Computed values

Crystal	Case	Functional	Volume per cation site [Å³]
rock salt AlN with Mg on 16.7% of the cation sites and Hf on 16.7% of the cation sites	stress-free, one quasi-random Al32Mg8Hf8N48 cell	r²SCAN+rVV10	18.45